Calculated properties

ZnGaAlSe4 (zinc gallium aluminum selenide) [I-4] was studied in r²SCAN, where its clamped-ion permittivity ε∞ computed with the r2SCAN functional equals 6.23.

ordered Ta0.5Nb0.5OBr2 [P1] was studied in an independent-particle absorption spectrum (r2SCAN+D4, shifted to HSE06's gap) (remark: by direct transitions alone, 0.36 eV above the indirect gap), where its photon energy at which the absorption coefficient reaches 1 μm⁻¹ equals 2.10 eV.

Na2Lu2B2TeO10 [P21/c] was studied in r2SCAN with independent particles and HSE06's gap, at long wavelengths, where its long-wavelength birefringence in the independent-particle approximation equals 0.016 and its static refractive index in the independent-particle approximation equals 1.77.

Within PBEsol, BaPtP (barium platinum phosphide) [P-6m2] is found to have a magnetic moment per atom of 0.00 μB/atom.

Within r²SCAN, Sr2Hg [P4/mmm] is found to have a volumetric mass density of 5.33 g cm⁻³, a signed distance to the hull of all other phases (positive above) of 19 meV/atom, a cohesive energy per atom of 1.75 eV/atom and a density of states at the Fermi level of 0.71 per eV per atom.

Th2Sc [I4/mmm] was studied in PBEsol, where its volumetric mass density equals 9.93 g cm⁻³ and its density of states at the Fermi level equals 1.30 per eV per atom.

ScNi2Si3 (scandium nickel silicide) [I4/mmm] was studied in r²SCAN (remark: the magnetic order is undecided), where its energy of the lowest non-ferromagnetic order relative to the ferromagnetic state equals 0.0 meV per magnetic atom.

Li2CeI6 (lithium cerium iodide) [P-31m] was studied in r2SCAN+rVV10, where its magnetic moment per atom equals 0.00 μB/atom.

Y3AlBr3 (yttrium aluminum bromide) [Pm-3m] (element: Y) was studied in PBEsol, harmonic, where its lowest Γ-point optical phonon frequency (PBEsol, negative if imaginary) equals 52 cm⁻¹, its highest Γ-point phonon frequency without LO-TO splitting (PBEsol) equals 303 cm⁻¹, its minimum phonon wavenumber over wave vectors that double the unit cell (DFT-PBEsol, negative when imaginary) equals 34 cm⁻¹, its GGA-PBEsol frequency of the leading phonon instability (negative, 0 if absent) equals 0 cm⁻¹, its upper edge of the PBEsol phonon spectrum equals 312 cm⁻¹ and its mean vibrational frequency calculated with the PBEsol functional equals 141 cm⁻¹.

Sr3CaNb2O9 (strontium calcium niobium oxide) [P-3c1] was studied in r²SCAN, where its atomic volume equals 13.8 A^3/atom.

Within PBEsol, at 300 K with vibrations, the Nb-W compound NbW3 [Fm-3m] is found to have an atomic volume at 300 K with phonon contributions (PBEsol) of 16.12 A^3/atom.

PbCdCl4 (lead cadmium chloride) [I41/a] was studied in r2SCAN+rVV10, where its atomic volume equals 26.7 A^3/atom.

Within r2SCAN+rVV10, TiW2NiB3 (titanium tungsten nickel boride) [C2/m] is found to have a ΔEf of -0.63 eV/atom.

the Mg-Au-Hg compound Mg4AuHg [Pmc21] was studied in r²SCAN, where its α_sol (flat surface) equals 21 %, its negative of the ratio of the real to the imaginary part of the permittivity at 633 nm equals 1.10, its R(633 nm) equals 77 %, its luminous transmittance in daylight (10 nm film) equals 21 %, its absolute reflectance anisotropy between polarizations at 633 nm equals 4 points and its ωp,mid/ωp,max (principal values) equals 0.91.

BaAu2H4 (barium gold hydride) [P6/mmm] was studied in r²SCAN, where its volumetric mass density equals 8.36 g cm⁻³, its signed distance to the hull of all other phases (positive above) equals 18 meV/atom, its cohesive energy per atom equals 2.94 eV/atom and its density of states at the Fermi level equals 0.09 per eV per atom.

Li2In3 [P4/mmm] was studied in r2SCAN, from the optical spectrum, where its intraband plasma energy ħω_p equals 6.61 eV.

Within r²SCAN, Y4Ir4B7 (yttrium iridium boride) [P1] is found to have a volumetric mass density of 9.99 g cm⁻³, a signed distance to the hull of all other phases (positive above) of 69 meV/atom, a cohesive energy per atom of 6.63 eV/atom and a density of states at the Fermi level of 0.29 per eV per atom.

Within r2SCAN+rVV10, TaNS [Pmmn] is found to have an εs of 44.0.

CuNi2InS4 (copper nickel indium sulfide) [I-42m] was studied in PBEsol, where its atomic volume equals 17.8 A^3/atom.

the Ho-Co-Pd compound HoCoPd8 [P4/m] was studied in a learned potential, Reuss's bound at 300 K, on a structure that the potential relaxed and DFT didn't, where its Reuss bulk modulus at 300 K from a machine-learning interatomic potential equals 154.5 GPa.

Within r²SCAN, BaSiS3 [P-1] is found to have an atomic volume of 27.4 A^3/atom.

the Li-Mg-Zn-Ga compound LiMgZnGa [F-43m] was studied in PBE, where its atomic volume equals 16.6 A^3/atom.

Within r²SCAN, LuIrGe2 (lutetium iridium germanide) [Cmcm] is found to have an atomic volume of 18.8 A^3/atom.

Within HSE06, BaTiS3 (barium titanium sulfide) [P63mc] is found to have a computed Eg (direct) of 0.73 eV. Experimentally, BaTiS3 (hexagonal, P63cm) has a band gap of 0.3 eV (approximate value).

Within r2SCAN, of the electrons alone, at long wavelengths, HoGaO3 [P63cm] is found to have a refractive index n of 1.978 and an optical anisotropy Δn of 0.005.

Rb6(TeO3)TeF2 [R3m] was studied in an optimally tuned hybrid (PBE-based), where its tuned short-range Hartree–Fock exchange fraction equals 39.6 % and its spread Ω of the Wannier function used in the optimal tuning equals 3.72 Å².

K3TlAl4Te8 (potassium thallium aluminum telluride) [Cc] was studied in HSE06, where its computed bandgap equals 2.62 eV.

Ag4PbSI4 [P3m1] was studied in HSE06, where its computed bandgap equals 1.82 eV.

Within r²SCAN, CsIn4As2 [I4/mmm] is found to have a current spin polarization (I_maj − I_min)/(I_maj + I_min) of 0.0 %.

Within r²SCAN, Zn3Si2S3 [R3m] is found to have a magnetic moment per atom of 0.00 μB/atom.

Within r²SCAN, Li10Hf2MoN8 [C2/m] is found to have a clamped-ion permittivity ε∞ computed with the r2SCAN functional of 5.55.

Within strained cells' levels (r2SCAN, without spin-orbit coupling), Cu2PdWSe4 (copper palladium tungsten selenide) [P-42m] (temperature: 300, bands: hse06, carriers: electrons, doping: 19) is found to have an electron DP constant of 2.2 eV.